Calculated properties

r2SCAN predicts that the (010) face of Ru4MnTa3 (Pmmm, No. 47) (TaMnRu2-terminated, with Ta2Ru2 beneath) has a work function φ of 4.6 eV.

r2SCAN predicts that the (103) face of Fe2LaP2 (I4/mmm, No. 139) (Fe-terminated, with P beneath) has a work function φ of 3.7 eV.

r2SCAN+rVV10 gives CmOAt (P4/nmm, No. 129) a closest curium–oxygen separation of 2.33 Å and a closest curium–astatine separation of 3.47 Å.

r2SCAN gives the (011) surface of Rb2Zn3S4 (Ibam) (ending in ZnS over Rb) an outward displacement of the outermost Zn atoms relative to the slab centre of -0.96 Å and an outward displacement of the outermost S atoms relative to the slab centre of 0.01 Å.

r2SCAN with HSE06 band edges gives an O monovacancy (V(O)) in InScAg2O4 (P-3m1, No. 164) (2d site at (1/3, 2/3, 0.08)) (remark: further charges may be stable) a 300 K emission peak width (FWHM) for capture of a CBM electron by the +2 charge state of 0.38 eV.

r2SCAN predicts that the (001) face of AuTh (Cmcm, No. 63) (AuTh-terminated, with AuTh beneath) has a work function φ of 3.3 eV.

r2SCAN+rVV10 with HSE06 band edges predicts that O substituting for Cl (O(Cl)) in AlICl6 (P21, No. 4) (2a site (0.19, 0.81, 0.95), in equilibrium with the host's decomposition products) has a formation energy with the Fermi level at midgap of 1.10 eV.

r2SCAN gives the Sn-F pair (Sn(Ga)–F(O)) in beta-gallium oxide (C2/m, No. 12) an E_bind for (F(O)-Sn(Ga))^•• formed from F(O)^• + Sn(Ga)^• (positive if bound) of -0.75 eV.

r2SCAN predicts that Hf4ScN5 (R-3m, No. 166) has a volume of 12 Å3/atom.

HSE06 predicts that the (0001) face of CuSrAs (P63/mmc, No. 194) (terminated by half a plane of Sr, with CuAs beneath, from the bulk band edges) (remark: The ionisation energy lies outside the usual range, so it may be wrong) has an ionization potential of 1.6 eV.

r2SCAN predicts that the (111) face of L21 SnCrRu2 (terminated by 0.25 Ru (out of Ru), with 0.75 Cr (out of Cr) and Ru beneath) has a work function φ of 3.9 eV.

r2SCAN+rVV10 gives TaBS (P-3m1, No. 164) a DOS at EF with SOC of 0.16 per eV per atom and a cohesive energy including spin-orbit coupling of 6.78 eV atom⁻¹.

r2SCAN+U predicts that the (102) face of Co2V2O11Se2 (P21/m, No. 11) (O-terminated, with O, 3 O, O4Se, Co2V2O2 and Se beneath) has an occupied surface-state energy referenced to the valence band top of 0.17 eV, an energy of the lowest unoccupied surface state below the CBM of 0.12 eV and a half the trace of the surface stress tensor (tensile positive) of 0.5 N/m.

HSE06 predicts that the (110) face of WY3O7 (C2221, No. 20) (terminated by half a plane of O, with 2 O and Y beneath, from the bulk band edges) has an ionization potential of 4.6 eV.

HSE06 predicts that P substituting for Se (P(Se)) in PtGeSe (Pca21, No. 29) has an acceptor level (0/−) above Ev of 0.00 eV and an acceptor level (0/−) below Ec of 0.85 eV.

r2SCAN with HSE06 band edges predicts that K substituting for Ba (K(Ba)) in double perovskite barium indium niobate (at the chemical potential limit most favorable to the defect) has a formation energy with the Fermi level at midgap of -0.46 eV.

DD-RSH-CAM gives Cr substituting for Mg (Cr(Mg)) in wurtz-stannite MgCu2SiSe4 an acceptor level (0/−) above Ev of 2.20 eV and an acceptor level (0/−) below Ec of 0.71 eV.

r2SCAN+U predicts that the (20-1) face of PbFe2As2O10H2 (C2/m, No. 12) (O-terminated, with O, As, H and O beneath, from the bulk band edges) has an ionization potential of 8.5 eV.

r2SCAN predicts that the (001) surface of Cu3GaAl2Se6 (C2) (ending in CuAlSe2 over CuGaSe2, CuAlSe2 and CuAlSe2, from the bulk band edges) has a conduction band minimum below the vacuum level of 4.1 eV.

r2SCAN predicts that the (001) face of ordered NiGe0.125Si0.875 (P-1, No. 2) (Ni4GeSi3-terminated, with Ni4Si4 beneath) has an outward displacement of the outermost Si atoms relative to the slab centre of -0.13 Å and an outward displacement of the outermost Ge atoms relative to the slab centre of 0.17 Å.

r2SCAN+rVV10 predicts that the (130) face of CuYBaTe3 (Cmcm, No. 63) (Cu-terminated, with Ba beneath, from the bulk band edges) has an ionization potential of 4.0 eV.

r2SCAN+rVV10 with HSE06 band edges predicts that a Ge monovacancy (V(Ge)) in InAgGeTe4 (I-4, No. 82) (at the chemical potential limit most favorable to the defect) (remark: further charges may be stable) has a charge-state +2 formation energy (EF at the VB maximum) of 1.02 eV, a charge-state +1 formation energy (EF at the VB maximum) of 1.93 eV, a charge-state 0 formation energy (EF at the VB maximum) of 1.87 eV, a charge-state -1 formation energy (EF at the VB maximum) of 2.62 eV, a charge-state -2 formation energy (EF at the VB maximum) of 3.42 eV and a charge-state -3 formation energy (EF at the VB maximum) of 4.68 eV.

r2SCAN predicts that the (101) face of strontium diazenide (I4/mmm, No. 139) (terminated by half a plane of Sr, with N beneath) has an outward displacement of the outermost Sr atoms relative to the slab centre of -0.28 Å.

DD-RSH-CAM gives K substituting for C (K(C)) in 4H-silicon carbide (on the 2b lattice site, (x, y, z) = (1/3, 2/3, 0.44)) (remark: further charges may be stable) a ZPL for capture of a valence-band hole (initial charge state +1) of 1.73 eV, a dFC (hole capture, initial charge state +1) of 0.20 eV, an average phonon energy for hole capture in charge state +1 of 86 meV, a lower bound on the HR factor for hole capture at charge +1 of 2.4, a classical barrier for nonradiative hole capture in charge state +1 of 2.85 eV and an emission maximum assuming radiative hole capture by a center of charge +1 of 1.53 eV.